Calculated properties

| Compound | Space group | System | Functional | Remark | E_f(ε) − E_f(0) for charge state q = -1 with E_F at the VBM, biaxial strain ε = +2% in the (001) plane, most favorable orientation [meV] |
|---|---|---|---|---|---|
| diamond cubic Si | Fd-3m | Se on Si's site next to a vacancy of Si, in its lowest form at each charge | HSE06 | a charge isn't stable at this strain | -91 |